{"compound": "SiO2 on (001) silicon under 1.5% in-plane biaxial compression", "system": "Si atom (bonded to 1 O at 1.65 Å and 3 Si at 2.35 to 2.54 Å; 1.4 Å from the defect's centre; 0.9 Å into the Si from the interface) at an O vacancy (charge 0; 0.4 Å into the Si from the interface) in a stack", "method": "PBEsol ΔSCF on HSE06 geometries", "remark": "atoms' shifts narrowly missed their lab check; one small model of the interface; the frozen core made Si's shifts 12% too large in test molecules", "binding-energy shift of the Si 2p photoemission line from its mean position in the defect-free Si interior [eV]": 1.04, "Si 2p core-level shift in the initial-state approximation, relative to the average for atoms inside the silicon in the absence of the defect [eV]": 0.81, "final-state contribution to the Si 2p core-level shift relative to the mean line inside defect-free Si [eV]": 0.23}